Relaxed structures from a DFT study of these cases:
- Si(NCO)4 adsorbed on a full inhibitor layer of aniline (bound by aniline → C6H6N* + ½ H2; 2.6 per nm²) on bare Mo(110)
- the reaction Si(NCO)4 → Si(NCO)3* + NCO* at a full inhibitor layer of aniline (bound by aniline → C6H6N* + ½ H2; 2.6 per nm²) on bare Mo(110)
- the reaction [C6H5N]H* + Si(NCO)4 → [C6H5N]Si(NCO)3* + HNCO at a full inhibitor layer of aniline (bound by aniline → C6H6N* + ½ H2; 2.6 per nm²) on bare Mo(110)
- Si(NCO)4 adsorbed on a full inhibitor layer of aniline (bound by aniline → C6H6N* + ½ H2; 2.6 per nm²), less one molecule per cell, on bare Mo(110)
- the reaction Si(NCO)4 → Si(NCO)3* + NCO* at a full inhibitor layer of aniline (bound by aniline → C6H6N* + ½ H2; 2.6 per nm²), less one molecule per cell, on bare Mo(110)

They can include metastable forms and reference structures, such as a clean host or a free molecule. Learned potentials proposed many of the starting structures, and made any amorphous part.

A slab (C22H18Mo88N7O4Si), relaxed in r2SCAN+rVV10 with the first 44 atoms held:
140
Lattice="12.9631 0 0 -6.1003 11.8623 0 0 0 30" pbc="T T F"
Mo 6.482 0 6
Mo 9.15 0.539 6
Mo 11.819 1.078 6
Mo 1.525 1.618 6
Mo 4.194 2.157 6
Mo 6.863 2.696 6
Mo 9.532 3.235 6
Mo -0.762 3.774 6
Mo 1.906 4.314 6
Mo 4.575 4.853 6
Mo 7.244 5.392 6
Mo -3.05 5.931 6
Mo -0.381 6.47 6
Mo 2.288 7.01 6
Mo 4.957 7.549 6
Mo 7.625 8.088 6
Mo -2.669 8.627 6
Mo 0 9.166 6
Mo 2.669 9.706 6
Mo 5.338 10.245 6
Mo -4.957 10.784 6
Mo -2.288 11.323 6
Mo 0 0 8.223
Mo 2.669 0.539 8.223
Mo 5.338 1.078 8.223
Mo 8.007 1.618 8.223
Mo 10.676 2.157 8.223
Mo 0.381 2.696 8.223
Mo 3.05 3.235 8.223
Mo 5.719 3.774 8.223
Mo 8.388 4.314 8.223
Mo -1.906 4.853 8.223
Mo 0.763 5.392 8.223
Mo 3.431 5.931 8.223
Mo 6.1 6.47 8.223
Mo 8.769 7.01 8.223
Mo -1.525 7.549 8.223
Mo 1.144 8.088 8.223
Mo 3.813 8.627 8.223
Mo 6.482 9.166 8.223
Mo -3.813 9.706 8.223
Mo -1.144 10.245 8.223
Mo 1.525 10.784 8.223
Mo 4.194 11.323 8.223
Mo 11.812 1.055 10.441
Mo 1.54 1.567 10.396
Mo 6.874 2.698 10.426
Mo 9.55 3.234 10.446
Mo 4.572 4.856 10.411
Mo 9.888 5.946 10.42
Mo 4.957 7.55 10.406
Mo 0.004 9.195 10.43
Mo 6.481 0.046 10.459
Mo 9.17 0.544 10.516
Mo 4.192 2.164 10.465
Mo -0.775 3.803 10.457
Mo 1.91 4.308 10.466
Mo 7.232 5.407 10.45
Mo -0.373 6.474 10.507
Mo 2.283 6.997 10.459
Mo 7.62 8.088 10.49
Mo -2.675 8.606 10.485
Mo 2.642 9.727 10.472
Mo 5.316 10.238 10.471
Mo -4.965 10.756 10.453
Mo -2.265 11.323 10.459
Mo 0.493 2.667 12.498
Mo 8.478 4.303 12.538
Mo -1.568 7.569 12.537
Mo 2.673 0.523 12.581
Mo 3.018 3.275 12.569
Mo 5.644 3.792 12.618
Mo -1.849 4.853 12.635
Mo 3.392 5.956 12.611
Mo 6.134 6.412 12.58
Mo 3.873 8.567 12.616
Mo -3.722 9.723 12.649
Mo -1.09 10.293 12.568
Mo 1.528 10.799 12.617
Mo 6.862 11.833 12.641
Mo 5.346 1.093 12.681
Mo 8.006 1.713 12.722
Mo 10.79 2.112 12.714
Mo 1.101 8.133 12.699
Mo 6.49 9.157 12.675
Mo 0.749 5.481 12.829
Mo 8.718 6.922 12.814
Mo 4.134 11.342 12.758
C 7.892 8.774 14.194
N -0.62 4.559 14.39
N 7.296 5.915 14.372
N 2.648 10.637 14.412
C -0.521 3.132 14.543
C 7.056 4.492 14.516
N -3.808 8.36 14.502
C 0.959 1.121 14.598
C 0.831 2.584 14.637
C 2.559 9.217 14.607
C 8.158 3.543 14.693
C 3.789 7.069 14.724
C 12.794 0.272 14.847
C 11.471 0.867 14.825
C 6.564 1.643 14.807
C 5.466 2.594 14.787
C 5.725 4.01 14.802
C 2.541 6.323 14.819
C 3.804 8.521 14.782
H 1.944 0.73 14.899
C 7.91 2.135 14.928
C 11.288 2.304 14.86
C 1.293 7.089 14.873
C 1.316 8.533 14.879
O 6.871 8.924 14.952
H 9.09 3.954 15.066
H 4.674 6.601 15.143
H 6.361 0.666 15.232
H 4.517 2.268 15.199
H 1.588 3.17 15.158
H 4.991 4.677 15.232
H 7.161 6.444 15.238
H 2.409 11.186 15.237
H 10.683 0.264 15.273
H -0.786 5.052 15.264
H 4.63 9.032 15.259
H 0.477 9.081 15.29
H 6.826 11.16 15.307
H 10.482 2.73 15.445
H 2.571 5.401 15.392
H 0.451 6.641 15.385
H 8.619 1.582 15.534
Si -3.134 8.378 16.072
N -1.999 9.642 16.236
N -2.254 6.942 16.355
C -1.98 10.836 16.386
O 4.211 0.126 16.546
C -2.463 5.844 16.804
O 10.383 4.759 17.215
N -4.299 8.529 17.296
C 7.522 8.805 17.571
O 6.446 9.053 17.933

A slab (C22H18Mo88N7O4Si), relaxed in r2SCAN+rVV10 with the first 44 atoms held:
140
Lattice="12.9631 0 0 -6.1003 11.8623 0 0 0 30" pbc="T T F"
Mo 6.482 0 6
Mo 9.15 0.539 6
Mo 11.819 1.078 6
Mo 1.525 1.618 6
Mo 4.194 2.157 6
Mo 6.863 2.696 6
Mo 9.532 3.235 6
Mo -0.762 3.774 6
Mo 1.906 4.314 6
Mo 4.575 4.853 6
Mo 7.244 5.392 6
Mo -3.05 5.931 6
Mo -0.381 6.47 6
Mo 2.288 7.01 6
Mo 4.957 7.549 6
Mo 7.625 8.088 6
Mo -2.669 8.627 6
Mo 0 9.166 6
Mo 2.669 9.706 6
Mo 5.338 10.245 6
Mo -4.957 10.784 6
Mo -2.288 11.323 6
Mo 0 0 8.223
Mo 2.669 0.539 8.223
Mo 5.338 1.078 8.223
Mo 8.007 1.618 8.223
Mo 10.676 2.157 8.223
Mo 0.381 2.696 8.223
Mo 3.05 3.235 8.223
Mo 5.719 3.774 8.223
Mo 8.388 4.314 8.223
Mo -1.906 4.853 8.223
Mo 0.763 5.392 8.223
Mo 3.431 5.931 8.223
Mo 6.1 6.47 8.223
Mo 8.769 7.01 8.223
Mo -1.525 7.549 8.223
Mo 1.144 8.088 8.223
Mo 3.813 8.627 8.223
Mo 6.482 9.166 8.223
Mo -3.813 9.706 8.223
Mo -1.144 10.245 8.223
Mo 1.525 10.784 8.223
Mo 4.194 11.323 8.223
Mo 11.816 1.056 10.441
Mo 1.537 1.564 10.4
Mo 6.875 2.702 10.439
Mo -0.781 3.795 10.448
Mo 4.58 4.862 10.432
Mo 9.894 5.934 10.429
Mo 2.284 7.005 10.448
Mo 4.953 7.543 10.387
Mo 0.001 9.192 10.434
Mo 5.306 10.264 10.433
Mo 6.481 0.044 10.461
Mo 9.164 0.549 10.518
Mo 4.19 2.168 10.465
Mo 9.544 3.227 10.452
Mo 1.918 4.318 10.474
Mo 7.23 5.394 10.462
Mo -0.365 6.476 10.511
Mo 7.615 8.085 10.486
Mo -2.668 8.608 10.481
Mo 2.638 9.734 10.463
Mo -4.962 10.755 10.459
Mo -2.268 11.321 10.455
Mo 0.488 2.665 12.481
Mo 2.669 0.527 12.571
Mo 3.012 3.283 12.584
Mo 5.632 3.757 12.624
Mo 8.432 4.327 12.614
Mo -1.847 4.847 12.629
Mo 3.436 5.951 12.646
Mo 6.13 6.458 12.643
Mo -1.52 7.586 12.588
Mo 3.929 8.581 12.558
Mo 6.491 9.131 12.638
Mo -3.739 9.702 12.641
Mo -1.103 10.261 12.566
Mo 1.535 10.764 12.613
Mo 5.339 1.062 12.682
Mo 8.013 1.699 12.728
Mo 10.779 2.123 12.717
Mo 8.774 6.947 12.672
Mo 1.175 8.091 12.717
Mo 4.148 11.35 12.741
Mo 6.844 11.831 12.685
Mo 0.712 5.456 12.777
N 7.416 5.718 14.292
N -4.114 8.371 14.307
N -0.628 4.57 14.38
C 7.571 8.917 14.444
N 2.705 10.593 14.384
C -0.501 3.15 14.533
C 7.096 4.329 14.521
C 1.005 1.161 14.598
C 0.861 2.623 14.616
C 2.718 9.171 14.582
C 8.176 3.372 14.735
C 4.03 8.57 14.735
C 11.529 0.871 14.844
C 6.518 1.536 14.801
C 5.448 2.518 14.798
C 5.742 3.925 14.804
C 4.114 7.121 14.767
C -0.107 0.305 14.883
H 1.998 0.786 14.893
C 7.885 1.975 14.939
C 11.321 2.306 14.854
C 2.944 6.31 14.877
C 1.635 6.959 14.854
C 1.532 8.399 14.888
H 1.61 3.226 15.131
H 9.1 3.771 15.137
H 7.82 6.167 15.116
H 5.053 6.719 15.138
H 6.277 0.557 15.204
H 4.495 2.211 15.214
H 4.81 9.154 15.216
H 2.477 11.124 15.224
H 10.746 0.259 15.288
H 5.061 4.62 15.273
H -0.8 5.051 15.261
H 0.838 6.413 15.343
H 0.664 8.88 15.325
H 3.02 5.364 15.403
H 6.917 11.211 15.368
H 8.573 1.389 15.539
H 10.521 2.718 15.458
O 7.411 9.17 15.718
N -2.066 7.863 15.888
Si -3.736 8.527 16.029
C -1.464 7.036 16.517
O 4.052 0.168 16.586
C -2.654 11.026 16.641
N -3.306 10.031 16.754
O -0.823 6.217 17.069
N 8.638 7.328 17.138
C 7.568 6.987 17.582
O 6.573 6.582 18.034

A slab (C22H18Mo88N7O4Si), relaxed in r2SCAN+rVV10 with the first 44 atoms held:
140
Lattice="12.9631 0 0 -6.1003 11.8623 0 0 0 30" pbc="T T F"
Mo 6.482 0 6
Mo 9.15 0.539 6
Mo 11.819 1.078 6
Mo 1.525 1.618 6
Mo 4.194 2.157 6
Mo 6.863 2.696 6
Mo 9.532 3.235 6
Mo -0.762 3.774 6
Mo 1.906 4.314 6
Mo 4.575 4.853 6
Mo 7.244 5.392 6
Mo -3.05 5.931 6
Mo -0.381 6.47 6
Mo 2.288 7.01 6
Mo 4.957 7.549 6
Mo 7.625 8.088 6
Mo -2.669 8.627 6
Mo 0 9.166 6
Mo 2.669 9.706 6
Mo 5.338 10.245 6
Mo -4.957 10.784 6
Mo -2.288 11.323 6
Mo 0 0 8.223
Mo 2.669 0.539 8.223
Mo 5.338 1.078 8.223
Mo 8.007 1.618 8.223
Mo 10.676 2.157 8.223
Mo 0.381 2.696 8.223
Mo 3.05 3.235 8.223
Mo 5.719 3.774 8.223
Mo 8.388 4.314 8.223
Mo -1.906 4.853 8.223
Mo 0.763 5.392 8.223
Mo 3.431 5.931 8.223
Mo 6.1 6.47 8.223
Mo 8.769 7.01 8.223
Mo -1.525 7.549 8.223
Mo 1.144 8.088 8.223
Mo 3.813 8.627 8.223
Mo 6.482 9.166 8.223
Mo -3.813 9.706 8.223
Mo -1.144 10.245 8.223
Mo 1.525 10.784 8.223
Mo 4.194 11.323 8.223
Mo 6.478 0.035 10.448
Mo 1.541 1.562 10.409
Mo 6.871 2.695 10.418
Mo 9.545 3.231 10.441
Mo -0.78 3.79 10.444
Mo 4.574 4.86 10.416
Mo 9.906 5.94 10.423
Mo 2.282 7.002 10.445
Mo 4.956 7.55 10.408
Mo -4.976 10.756 10.43
Mo 9.171 0.542 10.501
Mo 11.811 1.048 10.451
Mo 4.197 2.172 10.458
Mo 1.913 4.309 10.471
Mo 7.23 5.399 10.452
Mo -0.37 6.473 10.507
Mo 7.634 8.074 10.459
Mo -2.663 8.608 10.499
Mo -0.007 9.181 10.458
Mo 2.635 9.723 10.467
Mo 5.316 10.254 10.456
Mo -2.266 11.334 10.459
Mo 0.486 2.662 12.49
Mo 2.674 0.559 12.567
Mo 3.003 3.29 12.584
Mo 5.652 3.784 12.625
Mo 8.45 4.297 12.564
Mo -1.88 4.845 12.616
Mo 3.407 5.948 12.637
Mo 6.072 6.407 12.604
Mo 3.908 8.584 12.612
Mo -3.762 9.77 12.649
Mo -1.068 10.326 12.647
Mo 1.55 10.79 12.604
Mo 5.352 1.129 12.656
Mo 8.028 1.686 12.689
Mo 10.776 2.116 12.716
Mo -1.581 7.578 12.656
Mo 1.162 8.078 12.694
Mo 6.535 9.145 12.674
Mo 6.828 11.803 12.706
Mo 0.689 5.457 12.763
Mo 8.698 6.934 12.756
Mo 4.149 11.309 12.753
N 8.216 8.489 14.001
N 7.331 5.891 14.33
N -0.661 4.571 14.37
N 2.611 10.567 14.415
C -0.54 3.149 14.523
C 7.092 4.475 14.514
C 0.97 1.167 14.636
C 0.825 2.625 14.629
C 2.601 9.139 14.601
C 8.204 3.565 14.739
C 7.049 8.815 14.685
C 11.487 0.875 14.838
C 6.631 1.65 14.776
C 5.515 2.579 14.777
C 5.753 3.999 14.796
C 1.53 6.912 14.817
C 4 7.099 14.805
C 3.895 8.538 14.789
Si -2.623 9.604 14.812
C -0.144 0.311 14.898
H 1.959 0.791 14.936
C 7.971 2.149 14.91
C 11.283 2.311 14.852
C 2.842 6.264 14.866
C 1.418 8.352 14.859
N -1.036 10.486 14.983
H 1.567 3.236 15.145
H 9.111 4.002 15.142
N -1.964 7.921 15.051
H 6.458 0.67 15.188
H 4.574 2.237 15.197
H -0.862 5.046 15.248
H 7.422 6.401 15.21
H 4.941 6.712 15.18
H 10.705 0.263 15.285
H 5.036 4.658 15.262
H 0.716 6.377 15.293
H 0.526 8.789 15.275
H 4.676 9.121 15.26
H 2.427 11.098 15.266
H 10.475 2.734 15.437
H 2.916 5.322 15.4
H 6.86 11.228 15.403
H 8.678 1.571 15.494
C -2.407 7.015 15.731
O 6.802 8.777 15.872
C -0.467 10.673 16.039
O -2.783 6.115 16.372
N -3.305 9.92 16.366
O 0.095 10.886 17.04
C -4.148 10.383 17.087
O -4.915 10.843 17.836
